Formula & Symmetry & Theory & Result \\
\hline
Ge3 O8 Ti1 & C222, orthorhombic & PBEsol & volume 10.8 Å³ per atom \\
Cl4 F2 K2 Mn1 & I4/mmm, tetragonal & r2SCAN+SOC & magnetic moment 0.33 μB per atom \\